Cs$_{2}$MgBrClI$_{2}$ (Immm)
functional: r2SCAN
calculated bandgap: 4.0 eV